[LAK on r2SCAN geometries] amorphous In-Ga-Zn oxide (In:Ga:Zn = 1:1:2), O atom (bonded to 2 In and 2 Zn; 3.69 Å from the defect) at an O vacancy with one H 2.1 Å away (charge -1; as H on metal; the missing O was bonded to 2 Ga and 1 Zn; the metals nearest to the vacant site are Ga at 1.4 Å, Ga at 1.4 Å, Zn at 2.1 Å, In at 3.1 Å and Zn at 3.1 Å) (remark: such values missed their lab check; a learned potential made the glass; metals trap two of the electrons, and in HSE06 such forms are almost never as stable as charge +1): quadrupole coupling C_Q of ¹⁷O = -2.57 MHz
[LAK on r2SCAN geometries] amorphous Ga2O3, O atom (bonded to 3 Ga; 3.64 Å from the defect) at interstitial H (charge +1; as a hydroxyl; nearest metals Ga at 2.4 Å, Ga at 2.4 Å, Ga at 2.8 Å, Ga at 3.0 Å and Ga at 3.3 Å) (remark: such values missed their lab check; a learned potential made the glass): quadrupole coupling C_Q of ¹⁷O = 6.39 MHz
[HSE06 on r2SCAN geometries] amorphous gallium-zinc oxide (2:1 Ga:Zn), O atom (bonded to 1 Ga and 3 Zn; 2.87 Å from the defect) at interstitial H (charge -1; as H on metal; nearest metals Ga at 1.6 Å, Zn at 1.8 Å, Ga at 2.9 Å, Ga at 3.2 Å and Zn at 3.2 Å) (remark: such values missed their lab check; a learned potential made the glass; usually not the lowest form at this charge): quadrupole coupling C_Q of ¹⁷O = 3.49 MHz
[r2SCAN] amorphous indium-gallium oxide (1:1 In:Ga), O atom (bonded to 3 In; 2.76 Å from the defect) at interstitial H (charge -1; as a hydroxyl; nearest metals Ga at 2.3 Å, In at 2.6 Å, In at 2.7 Å, Ga at 2.7 Å and Ga at 2.7 Å) (remark: such values missed their lab check; a learned potential made the glass; metals trap two of the electrons, and in HSE06 such forms are almost never as stable as charge +1; includes a lasting rearrangement of the glass): quadrupole coupling C_Q of ¹⁷O = 5.74 MHz, field-gradient asymmetry η = 0.29
[HSE06 on r2SCAN geometries] a-InGaZnO (In:Ga:Zn = 3:2:1), O atom (bonded to 2 In and 1 Ga at 1.82 to 2.16 Å), pristine structure from quench run 6 (remark: such values missed their lab check; a learned potential made the glass): quadrupole coupling C_Q of ¹⁷O = 4.96 MHz
[LAK on r2SCAN geometries] a-InGaZnO (In:Ga:Zn = 2:3:1), O atom (of a hydroxyl; neighbours In at 2.20 Å (which has 6 O), In at 2.24 Å (5 O), In at 2.26 Å (5 O); H at 0.980 Å; 0.98 Å from the defect) at interstitial H (charge +1; as a hydroxyl; nearest metals Zn at 2.5 Å, Ga at 2.6 Å, In at 2.6 Å, In at 2.7 Å and In at 2.7 Å) (remark: such values missed their lab check; a learned potential made the glass): quadrupole coupling C_Q of ¹⁷O = -5.60 MHz, field-gradient asymmetry η = 0.16
[r2SCAN] amorphous In-Ga oxide (In:Ga = 1:2), O atom (bonded to 2 In and 2 Ga; 3.40 Å from the defect) at interstitial H (charge +1; as a hydroxyl; nearest metals Ga at 2.3 Å, Ga at 2.5 Å, Ga at 2.6 Å, In at 2.8 Å and In at 2.9 Å) (remark: such values missed their lab check; a learned potential made the glass): quadrupole coupling C_Q of ¹⁷O = 1.59 MHz, field-gradient asymmetry η = 0.29
[LAK on r2SCAN geometries] amorphous gallium-zinc oxide (5:1 Ga:Zn), O atom (bonded to 3 Ga and 1 Zn; 3.32 Å from the defect) at an O vacancy (charge +2; the missing O was bonded to 3 Ga; nearest metals Ga at 2.2 Å, Ga at 2.5 Å, Ga at 2.6 Å, Ga at 3.1 Å and Zn at 3.1 Å) (remark: such values missed their lab check; a learned potential made the glass): quadrupole coupling C_Q of ¹⁷O = 2.74 MHz
[LAK on r2SCAN geometries] am-InGaZnO₄, O atom (bonded to 1 In, 2 Ga and 1 Zn; 2.81 Å from the defect) at an O vacancy holding one H (charge -1; as H on metal; the missing O was bonded to 1 In, 1 Ga and 1 Zn; nearest metals Ga at 1.7 Å, Zn at 1.7 Å, In at 2.4 Å, Ga at 2.6 Å and In at 2.9 Å) (remark: such values missed their lab check; a learned potential made the glass; it may ionize in a larger cell; metals trap two of the electrons, and in HSE06 such forms are almost never as stable as charge +1; the sign means little, as η is near 1): quadrupole coupling C_Q of ¹⁷O = 3.11 MHz
[LAK on r2SCAN geometries] amorphous indium-gallium oxide (3:1 In:Ga), O atom (of a hydroxyl; neighbours Ga at 1.94 Å (which has 4 O), In at 2.29 Å (5 O), In at 2.35 Å (6 O); H at 0.978 Å; 0.98 Å from the defect) at interstitial H (charge +1; as a hydroxyl; nearest metals Ga at 2.4 Å, In at 2.6 Å, In at 2.7 Å, In at 3.4 Å and In at 3.6 Å) (remark: such values missed their lab check; a learned potential made the glass): quadrupole coupling C_Q of ¹⁷O = -6.34 MHz, field-gradient asymmetry η = 0.55
[HSE06 on r2SCAN geometries] amorphous indium-gallium oxide (1:5 In:Ga), O atom (bonded to 3 Ga; 2.58 Å from the defect) at interstitial H (charge +1; as a hydroxyl; nearest metals Ga at 2.5 Å, Ga at 2.6 Å, In at 2.8 Å, Ga at 2.8 Å and In at 2.9 Å) (remark: such values missed their lab check; a learned potential made the glass): quadrupole coupling C_Q of ¹⁷O = 6.22 MHz
[HSE06 on r2SCAN geometries] a-InGaZnO (In:Ga:Zn = 1:4:1), O atom (bonded to 3 Ga; 2.80 Å from the defect) at an O vacancy holding two H (charge 0; as two H on metals; the missing O was bonded to 3 Ga and 1 Zn; nearest metals Ga at 1.7 Å, Ga at 2.0 Å, Ga at 2.4 Å, Zn at 2.7 Å and Ga at 3.5 Å) (remark: such values missed their lab check; a learned potential made the glass): quadrupole coupling C_Q of ¹⁷O = 3.30 MHz
[r2SCAN] amorphous indium-zinc oxide (2:1 In:Zn), O atom (bonded to 4 In; 3.13 Å from the defect) at an O vacancy holding two H (charge +2; as one H on metal and a hydroxyl; the missing O was bonded to 4 In; nearest metals In at 1.9 Å, In at 2.4 Å, In at 2.5 Å, In at 2.9 Å and Zn at 3.5 Å) (remark: such values missed their lab check; a learned potential made the glass; the sign means little, as η is near 1): quadrupole coupling C_Q of ¹⁷O = 2.47 MHz, field-gradient asymmetry η = 0.91
[LAK on r2SCAN geometries] a-InGaZnO (In:Ga:Zn = 5:1:3), O atom (bonded to 2 In and 1 Zn; 3.19 Å from the defect) at an O vacancy holding one H (charge +1; as H on metal; the missing O was bonded to 2 In and 2 Zn; nearest metals Zn at 1.8 Å, In at 2.2 Å, In at 2.2 Å, Zn at 2.9 Å and Zn at 3.5 Å) (remark: such values missed their lab check; a learned potential made the glass): quadrupole coupling C_Q of ¹⁷O = 4.83 MHz
[LAK on r2SCAN geometries] amorphous indium-zinc oxide (1:5 In:Zn), O atom (bonded to 1 In and 3 Zn; 3.82 Å from the defect) at an O vacancy (charge +2; the missing O was bonded to 4 Zn; nearest metals Zn at 1.9 Å, Zn at 2.0 Å, Zn at 2.1 Å, Zn at 2.9 Å and Zn at 3.3 Å) (remark: such values missed their lab check; a learned potential made the glass): quadrupole coupling C_Q of ¹⁷O = 2.60 MHz
[r2SCAN] a-InGaZnO (In:Ga:Zn = 1:3:6), O atom (bonded to 4 Zn; 2.90 Å from the defect) at an O vacancy holding one H (charge +1; as H on metal; the missing O was bonded to 1 Ga and 2 Zn; nearest metals Zn at 1.8 Å, Ga at 1.8 Å, Ga at 2.8 Å, Zn at 2.9 Å and Zn at 3.4 Å) (remark: such values missed their lab check; a learned potential made the glass; the sign means little, as η is near 1): quadrupole coupling C_Q of ¹⁷O = -2.80 MHz, field-gradient asymmetry η = 0.92
[HSE06 on r2SCAN geometries] amorphous indium-zinc oxide (1:2 In:Zn), O atom (bonded to 3 In and 1 Zn at 2.04 to 2.40 Å), pristine structure from quench run 4 (remark: such values missed their lab check; a learned potential made the glass): quadrupole coupling C_Q of ¹⁷O = 4.77 MHz
[LAK on r2SCAN geometries] amorphous Ga-Zn oxide (Ga:Zn = 1:5), O atom (bonded to 1 Ga and 2 Zn; to 1 Ga and 3 Zn without the defect; 3.16 Å from the defect) at an O vacancy holding one H (charge -1; as H on metal; the missing O was bonded to 2 Ga and 1 Zn; nearest metals Ga at 1.6 Å, Zn at 2.0 Å, Ga at 2.9 Å, Zn at 3.0 Å and Zn at 3.3 Å) (remark: such values missed their lab check; a learned potential made the glass; metals trap two of the electrons, and in HSE06 such forms are almost never as stable as charge +1): quadrupole coupling C_Q of ¹⁷O = -2.88 MHz
[r2SCAN] amorphous In-Ga-Zn oxide (In:Ga:Zn = 1:2:1), O atom (bonded to 2 Ga at 1.81 to 1.86 Å), defect-free, quenched sample 8 (remark: such values missed their lab check; a learned potential made the glass): quadrupole coupling C_Q of ¹⁷O = 4.79 MHz, field-gradient asymmetry η = 0.63
[LAK on r2SCAN geometries] amorphous In-Ga-Zn oxide (In:Ga:Zn = 10:1:1), O atom (bonded to 3 In; 3.80 Å from the defect) at an O vacancy holding one H (charge +1; as H on metal; the missing O was bonded to 1 In, 1 Ga and 1 Zn; nearest metals Ga at 1.8 Å, Zn at 2.0 Å, In at 2.2 Å, In at 3.3 Å and In at 3.7 Å) (remark: such values missed their lab check; a learned potential made the glass; the structure isn't a minimum in HSE06): quadrupole coupling C_Q of ¹⁷O = 3.88 MHz
[r2SCAN] amorphous indium-gallium oxide (2:1 In:Ga), O atom (bonded to 4 In; 3.88 Å from the defect) at interstitial H (charge +1; as a hydroxyl; nearest metals Ga at 2.3 Å, In at 2.4 Å, Ga at 2.6 Å, In at 3.0 Å and In at 3.4 Å) (remark: such values missed their lab check; a learned potential made the glass): quadrupole coupling C_Q of ¹⁷O = 2.25 MHz, field-gradient asymmetry η = 0.69
[LAK on r2SCAN geometries] amorphous Ga-Zn oxide (Ga:Zn = 1:2), O atom (bonded to 1 Ga and 3 Zn; 2.79 Å from the defect) at interstitial H (charge -1; as H on metal; nearest metals Zn at 1.7 Å, Ga at 1.7 Å, Ga at 2.7 Å, Zn at 2.8 Å and Zn at 3.1 Å) (remark: such values missed their lab check; a learned potential made the glass; usually not the lowest form at this charge): quadrupole coupling C_Q of ¹⁷O = 1.62 MHz
[HSE06 on r2SCAN geometries] amorphous Ga-Zn oxide (Ga:Zn = 1:1), O atom (bonded to 2 Ga and 2 Zn; 2.85 Å from the defect) at interstitial H (charge -1; as a hydroxyl; nearest metals Zn at 2.3 Å, Zn at 2.5 Å, Zn at 2.6 Å, Zn at 2.6 Å and Ga at 2.8 Å) (remark: such values missed their lab check; a learned potential made the glass; metals trap two of the electrons): quadrupole coupling C_Q of ¹⁷O = 3.35 MHz
[LAK on r2SCAN geometries] amorphous indium-zinc oxide (1:3 In:Zn), O atom (bonded to 2 In and 2 Zn; 2.80 Å from the defect) at an O vacancy with one H 3.5 Å away (charge -1; as H on metal; the missing O was bonded to 1 In and 3 Zn; the metals nearest to the vacant site are Zn at 1.5 Å, Zn at 2.0 Å, Zn at 2.1 Å, In at 2.1 Å and In at 3.5 Å) (remark: such values missed their lab check; a learned potential made the glass; it may ionize in a larger cell; metals trap two of the electrons, and in HSE06 such forms are almost never as stable as charge +1): quadrupole coupling C_Q of ¹⁷O = 3.79 MHz